compound & space group & functional & remark & formation enthalpy [eV atom⁻¹] \\
\hline
SnPtS4 & P2/m & LDA & doubtful: it relaxed to a cell whose proportions differ from the given one's by over 8% & -0.55 \\